Computed values

formula & space group & case & method & remark & result \\
\hline
ordered In$_{0.25}$Al$_{0.75}$As & P-43m, No. 215 & vanadium at the aluminum position, atomically ordered alloy & r2SCAN with HSE06 band edges & such peaks were too low in GaN; this method missed its lab check on levels & luminescence band maximum for radiative capture of a hole by the defect with charge -1 1.47 eV \\
cyclo[C(CH$_3$)CH$_2$CH$_2$CH$_2$CH$_2$] adsorbate on Al-terminated D023-ZrAl$_3$(110) & - & - & rev-vdW-DF2 & - & shortest C-Al distance (adsorbate C, surface Al) 2.07 angstrom; length of the longest C-C bond within the adsorbed species 1.55 angstrom \\
Ru & P6$_3$/mmc, No. 194 & random distribution of I on the Ru sublattice, defect-to-lattice-site ratio 3.1:100 & r2SCAN on PBEsol geometries & - & approximate relative contribution of ruthenium to the PDOS at E$_F$ 99 %; approximate relative contribution of iodine to the PDOS at E$_F$ 1 % \\
sphalerite ZnTe & - & H$_{\mathrm{i}}$, [defect] = 1×10²⁰ cm⁻³, q = -1, ignoring scattering from mobile carriers & r2SCAN + T-matrix and Boltzmann transport & this method missed its lab check on dopants that give free carriers; the defect's scattering is probably a little low; rough, as an atom is too loosely held to be harmonic & lattice thermal conductivity at 300 K with defect scattering from force-constant changes only (defect mass neglected) 7.12 W/(m·K) \\
CaTiO$_3$ (perovskite, 8 f.u. cell, 1 C in place of Ti) & - & stress-relaxed, space-group P1, pseudocubic cell edges a ≤ b ≤ c & DFT (LDA) & not checked against measurements & lattice constant a 3.757 angstrom; b-axis lattice constant 3.775 angstrom; cell length c 3.787 angstrom; V$_f$.u. 53.66 Å3; mean metal–anion–metal bridging angle between octahedra 151.5 deg; largest deviation of α, β or γ from 90° 2.0 deg \\
near-interfacial In_i defect in an a-HfO$_2$/a-In$_3$GaZn$_2$O$_8$ stack & - & 5.3 Å into the amorphous HfO2 from interface 1, bonded to 6 O at charge +3, bonded to 1 Hf + 4 O at charge +1 & TASK & one site in one model; includes a wider rearrangement of the stack; the defect moves or rebonds away from this site; not converged with the cell's size; its depth differs with its charge; the same calculation in HSE06 missed its lab check & ε(+3/+1) − E$_{VBM}$, a-In$_3$GaZn$_2$O$_8$ 1.74 eV \\
reaction MoO2(acac)2* → MoO2(CH3C(O)CHC(CH2)O)(acac)* + H* on Mo(321) precovered with 1.2 acac per nm² & - & 1.67 nm² cell, acac: acetylacetonate & rev-vdW-DF2 & this method missed its lab check on clean surfaces' barriers & transition-state energy relative to the adsorbed reactant 0.94 eV; transition-state energy referenced to the vapor-phase reactant -5.24 eV \\
zinc blende GaAs & F-43m, No. 216 & Rh$_{\mathrm{Ga}}$, overall spin moment 0 μB when the defect charge is +2, 1 μB when it is +1 & HISS & one charge would lose its carrier to a band; such values missed their lab check & PL band width W(0 K) for electron capture by the +2 state 0.13 eV \\
HfO2 & Pca21 & Al on Hf's site next to Ti on Hf's site, charge 0, spin 1/2, about C1 symmetry, nucleus: Hf with 7 O at 2.06 to 2.32 Å, 3.54 Å from the atom with the most spin & DD-PBE0 on HSE06 geometries & a lower, rearranged state exists; the electron may be partly the host's own & spin density integrated over the atom's Voronoi cell -0.001 electrons \\
a-InGaZnO (In:Ga:Zn = 1:2:1) & - & O atom (bonded to 1 In and 2 Ga; 3.02 Å from the defect) at an O vacancy holding two H (charge +2; as one H on metal and a hydroxyl; the missing O was bonded to 2 Ga and 1 Zn; nearest metals Ga at 1.7 Å, Zn at 2.1 Å, Ga at 2.9 Å, Ga at 3.1 Å and Zn at 3.3 Å) & DFT-r2SCAN & such values missed their lab check; a learned potential made the glass; includes a lasting rearrangement of the glass & nuclear quadrupole coupling constant C_Q of ¹⁷O 4.52 MHz; electric field gradient asymmetry parameter 0.23 \\
Bi/Cu(100), single adatom at a close-packed step & - & - & transition-state theory on PBEsol with r2SCAN+rVV10's prefactor & the same calculation in r2SCAN+rVV10 missed its lab check on barriers & hopping rate per path along the step edge, at its foot, at 25 °C 1.4e+08 s⁻¹; hopping rate per path along the step edge, at its foot, at 100 °C 8.7e+08 s⁻¹; hopping rate per path along the step edge, at its foot, at 250 °C 7.3e+09 s⁻¹; hopping rate per path along the step edge, at its foot, at 400 °C 2.4e+10 s⁻¹ \\
AuAl$_2$ & Fm-3m, No. 225 & migration of the bromine interstitial, at 1 bar Br$_2$, assuming a dilute solution and no compound formation & PBEsol + harmonic transition-state theory on rescaled r2SCAN geometries and vibrations & not checked against measurements; the lowest interstitial has a host atom off its site, which may take a high barrier to reach; in the undisturbed crystal it would dissolve less, bind to vacancies much more strongly and perhaps move faster; the barrier differs much at the rougher settings that chose the path; reaching this path from the most stable site may cost more & log10 permeability in atoms/(m·s) at 100 °C -27.7; log10 permeability in atoms/(m·s) at 400 °C -7.5; log10 permeability in atoms/(m·s) at 800 °C 2.0 \\
Hf on Si's site near the interface of SiO2 on the polar faces of 4H-SiC & - & 2.5 Å into the amorphous SiO2 from interface 2, the C face, (000-1), of 4H-SiC against SiO2, at a site bonded to 1 C + 3 O & DFT-HSE06 & one site in one model; a metastable level; includes a wider rearrangement of the stack; its rebonding leaves an atom further out short of a bond; this method missed its lab check & fixed-geometry +1 → 0 level above the valence-band edge of 4H-SiC 2.31 eV; reorganisation energy released in charge state 0 after vertical charge transition from +1 0.63 eV; mass-weighted displacement ΔQ between charge states +1 and 0 1.8 amu^½ Å \\
wz-Al$_{0.75}$Sc$_{0.25}$N:Zn,Zr with 2.08% Zn and 2.08% Zr as percentages of all cation sites & - & zero stress, one Al$_{34}$Sc$_{12}$ZrZnN$_{48}$ SQS supercell, coherent switching path through the planar layered-hexagonal structure & DFT-PBEsol & not checked against measurements & ferroelectric switching energy barrier 81.4 meV per formula unit; energy of the switched state relative to the initial state, with the dopant sites unchanged 5.8 meV per formula unit; switched charge density along c divided by two (P$_s$) 114.1 μC/cm² \\
the reactant complex of the gas-phase protolysis GaF3 + (CH3)2NNH2 → Ga(CH3N(CH3)NH)F2 + HF & - & singlet & PW6B95-D3(BJ)//ωB97X-D3(BJ) & not checked against measurements & enthalpy change from the free reactants at 298 K -170.8 kJ mol⁻¹ \\
bixbyite In$_2$O$_3$ & - & Mo$_{\mathrm{In}}$–Ga$_{\mathrm{In}}$ pair, charge +1, spin 1, on the In site with 6 O at a mean 2.18 Å and the In site with 6 O at a mean 2.19 Å, about C1 symmetry, nucleus: In with 6 O at 2.13 to 2.27 Å, 3.33 Å from the atom with the most spin & DFT-HSE06 & the isotropic part lacks core polarization & smallest-magnitude principal value of the ¹¹⁵In hyperfine tensor 85.8 MHz; intermediate-magnitude principal value of the ¹¹⁵In hyperfine tensor 86.0 MHz; ¹¹⁵In HFC tensor principal value of greatest magnitude 89.7 MHz \\
step in which adsorbed NH$_2$ and adsorbed O react to give adsorbed NH and adsorbed OH on Rh(100) & - & - & harmonic transition-state theory on r2SCAN+rVV10//rev-vdW-DF2 & the same calculation in rev-vdW-DF2 missed its lab check on barriers; the barrier may be too low, as DFT didn't follow the whole path & log10 of the forward rate constant in site⁻¹ s⁻¹ at 200 °C and unit coverages 7.0; log10 of the forward rate constant in site⁻¹ s⁻¹ at 300 °C and unit coverages 7.9; log10 of the forward rate constant in site⁻¹ s⁻¹ at 400 °C and unit coverages 8.5; log10 of the reverse rate constant in s⁻¹ at 300 °C, per site at unit coverages 5.9 \\
gas-phase dissociation SiCl3(iPr-amd)⁻ → SiCl3 + iPr-amd⁻ & - & iPr-amd: N,N'-diisopropylacetamidinato & ωB97M-V//ωB97X-D3(BJ) & not checked against measurements & energy of dissociation at 0 K 2.82 eV \\
α-cristobalite SiO$_2$(101) surface with 4.9 single silanol groups per nm² & - & band of the antisymmetric deformation of CH3 bonded to C (mixed with the scissor of CH2 bonded to C and N; 13 modes per cell) at the reacting site after the step O-H* + Hf(NEt2)4 → O-Hf(NEt2)3* + HNEt2, lateral cell size 1.6 nm² & DFT-PBEsol & not checked against measurements; the product may have lower forms & I$_{IR}$ per cell (E ⊥ surface) 18 km/mol \\
HfF$_4$(-111) & - & reaction Hf* + 4 F* + 3 CH3OH(g) → Hf vacancy + HfF(OCH3)3(g) + 3 HF(g) at a top Hf atom (originally bonded to 6 F), lateral cell area of 1.78 nm² & rev-vdW-DF2//r2SCAN+rVV10 & r2SCAN+rVV10 missed its lab check on which materials etch & net reaction energy per atom removed 3.58 eV \\
cubic AlAs & - & V$_{\mathrm{As}}$–Te$_{\mathrm{As}}$ pair, most stable geometry for each charge state & DFT-HSE06 & not checked against measurements & relaxation volume ΔV$_{rel}$ of the 0 charge state -13.4 Å3; minimum dE_f/dε over defect orientations for biaxial tensile strain in the (001) plane, charge state 0 -16 meV/%; maximum dE_f/dε over defect orientations for biaxial tensile strain in the (001) plane, charge state 0 230 meV/%; strain derivative of the defect formation energy for uniaxial stress along [110] (tensile strain positive), charge state 0, minimum over defect orientations -24 meV/%; highest slope of formation energy vs. tensile strain among defect orientations, uniaxial stress along [110], charge 0 127 meV/% \\
surface dissociation step (CH$_3$)$_3$CNH$_2$* + * → (CH$_3$)$_3$CNH* + H* on Hf/N-terminated HfN(100) & - & - & harmonic transition-state theory on r2SCAN+rVV10//rev-vdW-DF2 & the same calculation in rev-vdW-DF2 missed its lab check on barriers; the barrier may be too low, as DFT didn't follow the whole path & log10 of the rate constant of the forward reaction in s⁻¹ at 200 °C 4.0; log10 of the rate constant of the forward reaction in s⁻¹ at 300 °C 5.4; log10 of the rate constant of the forward reaction in s⁻¹ at 400 °C 6.5; log10 of the reverse rate constant in s⁻¹ at 300 °C, per site at unit coverages -2.7; log10 γ at 300 °C, γ = reaction probability per gas-surface collision -0.1 \\
otherwise adsorbate-free InP(110) surface & - & reaction H* + H* → H2(g) (recombinative desorption) at two top atoms that face each other across a trough (In-H and P-H), 1.47 nm² slab cell & r2SCAN+rVV10 & - & zero-point energy difference between transition state and initial state -0.10 eV; zero-point energy correction to the reaction energy to the separated products -0.11 eV \\
Ti2N & P42/mnm & La migration by the vacancy mechanism, on Ti's site, paired with a vacancy of Ti, rich limits set by the pure elements or spontaneous vacancies, ignoring other compounds & DFT-r2SCAN & this method missed its lab check; diffusion in real samples may be far faster & Q with thermal equilibrium vacancies (Ti-rich limit) 5.53 eV; Q with thermal equilibrium vacancies (N-rich limit) 3.33 eV \\